First-principles data

HSEsol+SOC predicts that Ca2BiF(0 0 1) surface (space group P4/nmm) (thickness t = 8.8 Å) has a calculated band gap of 0.96 eV.
HSE06+D3(BJ) gives TaMoS3Se (space group Cm) a calculated band gap of 0.00 eV.
hybrid DFT (HSE06) gives Sc3O(10-10) surface (space group R-3c) (thickness t = 6.4 Å) a calculated band gap of 0.00 eV.
HISS gives a slab model of the (010) surface of diniobium carbide (roughly 8 angstroms thick) a calculated band gap of 0.00 eV.
HISS gives In2Al3P2As3(1 0 0) surface (space group C2) (thickness t = 4.5 Å) a calculated band gap of 0.67 eV.
HSE12s gives Ag4In4Te7Se (space group P1) a calculated band gap of 0.72 eV.
DFT (r2SCAN) gives Hf3Ti5Ru2 (space group P1) a calculated band gap of 0.00 eV.
BLYP predicts that CoNi3Al3(1 1 0) surface (space group Imm2) (thickness t = 10.5 Å) has a calculated band gap of 0.00 eV.
HSE12s predicts that Pd2NiGe4 (space group C2/m) has a calculated band gap of 0.00 eV.
hybrid DFT (HSE06) gives MgCoZn12(1 0 0) surface (space group C2/m) (thickness t = 10.4 Å) a calculated band gap of 0.00 eV.
hybrid DFT (HSE06) gives AgZnInSe3(0 1 0) surface (space group Cm) (thickness t = 8.3 Å) a calculated band gap of 2.12 eV.
hybrid DFT (HSE06) predicts that a (110) film of KNa2P (about 8 Å thick (on the ordered crystal's own axes), with Li for the outermost Na) has a calculated band gap of 0.80 eV.
DFT (PBEsol) gives ZrTaIr2(1 1 0) surface (space group P4/mmm) (thickness t = 8.4 Å) a calculated band gap of 0.00 eV.
vdW-DF-cx gives CaMnF6(0 1 0) surface (space group C2/m) (thickness t = 8.6 Å) a calculated band gap of 0.30 eV.
PBEsol+DMFT predicts that CuNb2O6 (space group P-1) (remark: not the ground state) has a calculated band gap of 2.92 eV. As measured, CuNb2O6 (phase not stated) has a band gap of 1.9 eV (powder, p-type, solution combustion synthesis, calcined at 600 C).
DFT (PBEsol) predicts that RhNi2Te6(10-10) surface (space group P-31m) (thickness t = 11.6 Å) has a calculated band gap of 0.00 eV.
HISS gives CoPdAu2Ni3 (space group Imm2) a calculated band gap of 0.00 eV.
r²SCANh predicts that InAl3Sb2As2 (space group P1) has a calculated band gap of 1.29 eV.
rMS-RPBEl predicts that a slab model of the (010) surface of RuPdO4 (~10 Å thick ({110} of the parent tetragonal lattice)) has a calculated band gap of 0.00 eV.
hybrid DFT (HSE06) gives a slab model of the (101) surface of calcium chloride (roughly 14 angstroms thick) a calculated band gap of 6.44 eV.
hybrid DFT (HSE06) predicts that ScHf4N4 (space group I4/m) has a calculated band gap of 0.00 eV.
hybrid DFT (HSE06) predicts that Ta2Re2W3 (space group Cm) has a calculated band gap of 0.00 eV.
HSEsol+SOC predicts that YSc2S3(10-10) surface (space group P-3m1) (thickness t = 9.6 Å) has a calculated band gap of 0.00 eV.
sX-LDA gives Sc2SbBi (space group Pbcm) a calculated band gap of 0.00 eV.
HISS predicts that RhAsS (space group Pca2_1) has a calculated band gap of 2.36 eV. In experiments on RhAsS (phase not stated), the band gap is 1.2 eV.
DFT (LDA) predicts that WSiGe (space group Amm2) has a calculated band gap of 0.00 eV.
rVV10 gives a two-dimensional (2D) nanosheet of ruthenium monosulfide (space group P4/nmm) (number of layers: 4) a calculated band gap of 0.00 eV.
hybrid DFT (HSE06) gives the (100) surface of ScPd5Ag2 (space group I4/mmm) (9.9 Å film) a calculated band gap of 0.00 eV.
r²SCAN+SOC predicts that HfTi3C2N2(1 1 0) surface (space group P4mm) (thickness t = 10.9 Å) has a calculated band gap of 0.00 eV.
HISS predicts that In4PAs2Sb(1 0 0) surface (space group I-42m) (thickness t = 12.3 Å) has a calculated band gap of 0.00 eV.
MS1 gives Cu2AlBS4(1 0 0) surface (space group I-4) (thickness t = 7.6 Å) a calculated band gap of 1.42 eV.
DFT (PBEsol) predicts that ZrTi3Ni4Ge4 (space group P-43m) has a calculated band gap of 0.67 eV.